Calculated properties

r2SCAN meta-GGA gives MoBe₂₂ (Fd3̄m, #227) an interband ε2 (3 eV) of 16 and an interband ε2 (5 eV) of 11. r2SCAN meta-GGA predicts that KCaCoH6 (F-43m) has a mean electron effective mass of 0.85 m_e. r2SCAN meta-GGA predicts that Au₃In₂Ga (C2/c, #15) has a reflectance (450 nm) of 82 %, a reflectance (550 nm) of 83 %, a reflectance (633 nm) of 83 % and a reflectance (650 nm) of 83 %. HSE06 hybrid DFT predicts that Bi₁₀O₁₂(SeO₄)₃ (C2, #5) has a calculated band gap of 3.9 eV. r2SCAN+rVV10 predicts that C₁₄H₁₄Zr (Cc, #9) has a nearest neighbours (C–H) of 1.08 Å, a nearest neighbours (C–C) of 1.25 Å and a nearest neighbours (Zr–C) of 2.31 Å. r2SCAN meta-GGA gives Cu4AgAu7 (P-1) a calculated band gap with spin-orbit coupling of 0.00 eV. r2SCAN meta-GGA predicts that Ca2Pd6Sb (C2/m) has a reflectance (450 nm) of 50 %, a reflectance (550 nm) of 53 %, a reflectance (633 nm) of 56 % and a reflectance (650 nm) of 57 %. r2SCAN meta-GGA predicts that Y₃GaSi (Cmmm, #65) has a shear modulus of 47.0 GPa, a Young's modulus of 116 GPa, a Poisson ratio of 0.23, a density of 4.92 g/cm³, a hydrostatic bulk modulus of 71.5 GPa and a universal anisotropy index of 0.41. r2SCAN meta-GGA gives Rb₃NaV₂O₇ (C2/m, #12) a distance to the next valence band of 0.01 eV. HSE06 hybrid DFT predicts that Rh2Ga2Ge (P-3m1) has a calculated band gap of 0.0 eV. r2SCAN shifted to the HSE06 gap gives CsSr₂AtO₆ (R3, #146) a refractive index at long wavelengths of 1.84, an electronic permittivity of 3.39, a refractive index at 589 nm of 1.90, a birefringence at long wavelengths of 0.012, a birefringence at 589 nm of 0.012 and a Abbe number of 16. r2SCAN+SOC predicts that hexagonal NH₄F has a valence spin splitting of 0.00 meV and a conduction spin splitting of 0.00 meV. r2SCAN meta-GGA predicts that Cu₂AsS₃ (Cc, #9) has a states at the Fermi level of 0.68 per eV per atom. HSE06 hybrid DFT predicts that RuSbO4 (P21/c) has a calculated band gap of 2.0 eV. r2SCAN meta-GGA gives ZrAu₂Zn (Pmmn, #59) a mean Bader basin volume (Zr) of 13.2 Å³, a mean Bader basin volume (Au) of 22.3 Å³ and a mean Bader basin volume (Zn) of 13.3 Å³. r2SCAN+rVV10 gives C₁₁H₁₆O₆ (P2₁, #4) an electrons per atom (filled shells, C 2p) of 2.7, a band centre from the valence band top (filled shells, C 2p) of -4.78 eV, an electrons per atom (filled shells, H 1s) of 0.6, a band centre from the valence band top (filled shells, H 1s) of -5.03 eV, an electrons per atom (filled shells, O 2p) of 4.6 and a band centre from the valence band top (filled shells, O 2p) of -3.72 eV.